Calculations on a neutral Si-on-V antisite in TaVSi (P-62m) (27-atom cell) with PBEsol yield an average DOS within approximately ±0.4 eV of the Fermi level of 0.747 states/eV per atom, a total magnetization of the cell of 0.000 Bohr magnetons and a maximum site-projected spin moment of 0.000 Bohr magnetons.
Calculations on a neutral Sc vacancy (site 4 of 5) in MgSc14Hf (P4/mmm) (32-atom cell) with r²SCAN yield an average DOS within approximately ±0.4 eV of the Fermi level of 1.640 states/eV per atom.
Calculations on Cl at the Te position in kotulskite (palladium monotelluride) (P6$_3$/mmc) (1 in 16) with HSE06 yield an average DOS within approximately ±0.4 eV of the Fermi level of 0.418 states/eV per atom.
With r²SCAN, we obtain for Pb at the Al position in cubic Al$_2$Pd (Fm$\bar{3}$m) (6.25% Pb) an average DOS within approximately ±0.4 eV of the Fermi level of 0.369 states/eV per atom.
Calculations on LaPd4Al2 (I4/mmm) with PBEsol yield an average DOS within approximately ±0.4 eV of the Fermi level of 0.437 states/eV per atom, a VRH shear modulus G of 35.67 GPa, a modulus of elasticity (Hill average) of 98.46 GPa, a c$_{11}$ of 194.0 GPa, a c$_{12}$ of 144.9 GPa and a c$_{13}$ of 82.91 GPa.
Calculations on Hg at the Au position in tetragonal Al$_4$Ga$_2$AuLa (P4/mmm) (25% Hg) with HSE06 yield an average DOS within approximately ±0.4 eV of the Fermi level of 0.214 states/eV per atom.
Calculations on orthorhombic NiPtCo$_5$Fe$_5$ (Imm2) with PBEsol yield an average DOS within approximately ±0.4 eV of the Fermi level of 0.848 states/eV per atom, a spin polarization near the Fermi level of -56.22 % and a maximum site-projected spin moment of 2.918 Bohr magnetons.
Calculations on Mg at the Bi position in rhombohedral BiPd$_2$Sr (R$\bar{3}$m) (1 in 8) with WC (remark: doubtful) yield an average DOS within approximately ±0.4 eV of the Fermi level of 0.456 states/eV per atom.
With mBEEF, we obtain for Zr at the Hf position in rhombohedral Cr$_3$WHf$_2$ (R$\bar{3}$m) (6.25% Zr) an average DOS within approximately ±0.4 eV of the Fermi level of 0.702 states/eV per atom.
Calculations on a neutral Ni-site vacancy (next to 6 Ni and 6 Rh) in tetragonal Ni$_5$Rh$_3$ (I$\bar{4}$m2) (32-atom cell) with PBEsol yield an average DOS within approximately ±0.4 eV of the Fermi level of 1.654 states/eV per atom, a spin polarization near the Fermi level of -19.35 %, a total magnetization of the cell of 15.86 Bohr magnetons and a maximum site-projected spin moment of 0.731 Bohr magnetons.
With HISS, we obtain for Br at the N position in δ1-molybdenum mononitride (12.5% Br) an average DOS within approximately ±0.4 eV of the Fermi level of 0.259 states/eV per atom.
Calculations on Ta2V4FeIr (Pm) with HSE06 yield an average DOS within approximately ±0.4 eV of the Fermi level of 0.455 states/eV per atom and an energy relative to the composition-weighted average of V$_6$FeIr and Ta$_6$FeIr in their Pm$\bar{3}$ forms of 47.47 meV/atom.
Calculations on Si at the C position (site 6 of 7) in rhombohedral VNb$_2$Ta$_4$C$_7$ (R3m) (14.3% Si) with HISS yield an average DOS within approximately ±0.4 eV of the Fermi level of 0.342 states/eV per atom.
Calculations on a neutral O-site vacancy in tetragonal MoZrBa$_2$O$_6$ (I4/mmm) (30-atom cell) with PBEsol (remark: doubtful) yield an average DOS within approximately ±0.4 eV of the Fermi level of 0.347 states/eV per atom, a spin polarization near the Fermi level of 15.38 %, a total magnetization of the cell of 2.152 Bohr magnetons and a maximum site-projected spin moment of 0.994 Bohr magnetons.
Calculations on Ru4Al (I4/m) with r²SCAN yield an average DOS within approximately ±0.4 eV of the Fermi level of 1.132 states/eV per atom.
Calculations on a neutral Mn-site vacancy in monoclinic Ni$_4$Fe$_3$Mn (P2/m) (32-atom cell) with PBEsol yield an average DOS within approximately ±0.4 eV of the Fermi level of 1.025 states/eV per atom, a spin polarization near the Fermi level of -8.86 %, a total magnetization of the cell of 49.13 Bohr magnetons and a maximum site-projected spin moment of 3.096 Bohr magnetons.